First-principles data

At the HSE06@PBE level, a sheet of WAsBr (+2% biaxial strain in its plane) shows a theoretical band gap of 1.3 eV.